Formula & Symmetry & System & Theory & Mean distance from Hf to its 6 nearest neighbours [Å] \\
\hline
orthorhombic W$_2$HfTiO$_8$ & Pmmm, orthorhombic & superlattice with a 1 + 1 repeat & DFT-PBE & 2.063 \\